- fergusonite LuNbO4 (C2/c): Boltzmann equation in r²SCAN coherence fraction κ_C/(κ_P + κ_C) at room temperature from r2SCAN BTE calculations 8.39 %, ratio of the largest to the smallest principal lattice thermal conductivity at room temperature calculated with r2SCAN 1.37, minimum over directions of the r2SCAN lattice thermal conductivity (LTC) at room temperature 4.06 W/m-K, mode-averaged phonon linewidth normalized by frequency at room temperature with the r2SCAN meta-GGA 2.5 %, average lattice thermal conductivity at room temperature from the Boltzmann transport equation with r2SCAN 4.96 W/m-K
- NaZnAs (P4/nmm): Boltzmann equation in r²SCAN coherence fraction κ_C/(κ_P + κ_C) at room temperature from r2SCAN BTE calculations 6.36 %, κ_L,max/κ_L,min (r2SCAN+vdW, 300 K) 1.82, minimum over directions of the lattice thermal conductivity (LTC) at room temperature using r²SCAN with a dispersion correction 1.70 W/m-K, average frequency-normalised phonon broadening at room temperature from r2SCAN including dispersion interactions 2.72 %, directionally averaged κ_L at room temperature (r2SCAN, with vdW corrections for layers and chains) 2.63 W/m-K